DFT results

r2SCAN+rVV10 predicts that As substituting for S (next to 3 Hf) in HfZrS2Se2 in P3m1 (1 in 8) has a theoretical gap between filled and empty levels of 0.000 eV.
WC gives Ge substituting for P in marcasite-type RuP2 in Pnnm (12.5% Ge) a theoretical gap between filled and empty levels of 0.000 eV.